Simulation summary

DFT-PBEsol gives Zr₄MoN₅ (R-3m) an average DOS within approximately ±0.2 eV of the Fermi level of 0.436 states/eV per atom.
PET-OMAD-S (machine-learned potential) gives SnGe (P63mc) (-1.2% biaxial strain in the (11-20) plane) a lowest optical phonon frequency at Γ (imaginary shown as negative) of 33.08 cm^-1.
DFT-PBEsol predicts that CdTiO₂S (P4/mmm) has a cell length a of 3.767 Å, a lattice parameter c of 5.091 Å, a density of 5.155 g cm⁻³ and a mean distance to the closest neighbouring atom of 2.172 Å.
DFT-PBE gives Pt₃Pd₅Ge₈ (Pm) (+0.5% (100) biaxial strain) an average DOS within approximately ±0.4 eV of the Fermi level of 0.314 states/eV per atom, a strain energy of 0.372 meV/atom and an average in-plane stress (tensile positive) of 0.805 GPa.